Computed values

Within SevenNet-l3i5 (machine-learned potential), the (11-20) surface of PdY<sub>2</sub>Se (#166) (d<sub>slab</sub> = 5.9 Å) is found to have an E<sub>surf</sub> of 0.80 J/m^2. Cd2Hg4SeS5 (P1) was studied in BLYP+D3 (remark: doubtful: it includes the strain energy of another functional's geometry), where its ΔE<sub>mix</sub> vs. Cc CdHg<sub>2</sub>Se<sub>3</sub> and Cc CdHg<sub>2</sub>S<sub>3</sub> equals 1.830 meV/atom. Within SevenNet-l3i5 (machine-learned potential), MoWTi2C4 (C2/m) is found to have a volume per atom of 10.3 Å^3/atom. Within HSE06, BaGeP<sub>2</sub> (#122) is found to have a volume per atom of 25.9 Å^3/atom. A neutral interstitial H atom (H<sub>i</sub>) in CuRh<sub>3</sub>Ca<sub>2</sub>Sb<sub>4</sub> (#115) (supercell size: 30 atoms, reference: pure elements) was studied in r2SCAN+SOC (remark: doubtful: it includes the strain energy of another functional's geometry), where its formation energy E<sub>f</sub> equals 0.20 eV. MgH2OCl2 (Pnma) was studied in r2SCAN, where its volume per atom equals 15.1 Å^3/atom. Within SevenNet-0+D3(BJ) (machine-learned potential), a two-dimensional crystal of ReWTaS<sub>6</sub> (#8) (number of layers: 2) is found to have a cleavage energy E<sub>cl</sub> of 0.58 J/m^2. A thin (110)-oriented layer of GaZnScCa (t ≈ 7 Å, outermost Ca atoms replaced with Mg) was studied in r2SCAN, where its work function φ equals 4.08 eV. InCuMg<sub>2</sub>S<sub>4</sub> (#121) was studied in HSE06, where its theoretical minimum direct energy gap equals 2.468 eV and its directionally averaged hole effective mass (harmonic mean) equals 0.712 m_0. The (10-10) surface of Co<sub>3</sub>FeSc<sub>2</sub> (#194) (d<sub>slab</sub> = 4.2 Å) was studied in HSE06, where its average DOS within approximately ±0.2 eV of the Fermi level equals 0.322 states/eV per atom, its spin polarization around the Fermi energy equals -8.84 % and its highest spin magnetic moment among all atomic sites equals 2.935 μ_B. Within PBEsol, the (11-20) surface of Hf6InN (R-3) (12.6 Å film) is found to have a work function φ of 3.68 eV. Within PBEsol, substitutional As on the S site (AsS) in YbCsS<sub>2</sub> (#166) (1 in every 14 substituted) (remark: 4f levels left out; 4f moments left out) is found to have a cell spin magnetic moment of 0.998 μ_B and a highest spin magnetic moment among all atomic sites of 0.277 μ_B. A neutral Hg-on-Zn antisite (HgZn) (site 2 of 6) in Zn<sub>3</sub>HgS<sub>4</sub> (#160) (supercell size: 48 atoms, reference: pure elements) was studied in PET-OMat-S (machine-learned potential), where its formation energy E<sub>f</sub> equals 1.45 eV. Substitutional S on the N site (SN) (site 1 of 4) in Zr<sub>7</sub>HfN<sub>8</sub> (#187) (12.5% S-doped) was studied in r2SCAN, where its average DOS within approximately ±0.4 eV of the Fermi level equals 0.303 states/eV per atom. Within HSE06, a neutral O vacancy defect (VO) (site 3 of 4) in GaSc<sub>3</sub>O<sub>6</sub> (#36) (cell size N<sub>atoms</sub> = 40) is found to have a mean outward NN displacement Δr around the defect of 0.024 angstrom and a maximum change in position of a host atom of 0.073 angstrom. NbRhPtPd (I-4m2) was studied in PBEsol, where its average DOS within approximately ±0.4 eV of the Fermi level equals 0.695 states/eV per atom. Within r2SCAN, Hf substituting for Ti in TiNb2Mo5 (I4/mmm) (1 in 4) is found to have an average DOS within approximately ±0.4 eV of the Fermi level of 0.759 states/eV per atom. A neutral Cs vacancy in Cs2InCrI6 (Fm-3m) (40-atom cell) was studied in r2SCAN (remark: not the ground state), where its mean outward NN displacement Δr around the defect equals 0.114 angstrom and its maximum change in position of a host atom equals 0.189 angstrom. Within HSE06, the (100) surface of CaAu2Si2 (I4/mmm) (8.6 Å film) is found to have a work function φ of 4.24 eV. Nb4CrN5 (I4/m) was studied in MACE-MPA-0 (machine-learned potential) (remark: without LO-TO splitting), where its maximum zone-center phonon frequency (no LO-TO splitting) equals 479 cm⁻¹. TiPdNiAu (I-4m2) was studied in optB86b-vdW, where its average DOS within approximately ±0.2 eV of the Fermi level equals 0.418 states/eV per atom and its mean carrier speed at the Fermi energy equals 4.271 10⁵ m/s. Within PBEsol, substitutional Pb on the Sn site (PbSn) (site 2 of 3) in Sn<sub>4</sub>Ir<sub>3</sub>RhCa<sub>2</sub> (#21) (1 in every 12 substituted) is found to have a ΔE<sub>sub</sub> of 1.11 eV. Within EV93, a neutral native In interstitial (In<sub>i</sub>) in In<sub>2</sub>RaP<sub>2</sub> (#194) (cell size N<sub>atoms</sub> = 30) (remark: doubtful: the moment doesn't fit the electron count, so bands are partly filled on this k-mesh) is found to have a cell spin magnetic moment of 0.778 μ_B and a highest spin magnetic moment among all atomic sites of 0.025 μ_B. Within r2SCAN, Rh<sub>2</sub>MgSrGe<sub>2</sub> (#99) is found to have a unit cell dimension a of 4.098 angstrom and a lattice parameter c of 7.357 angstrom.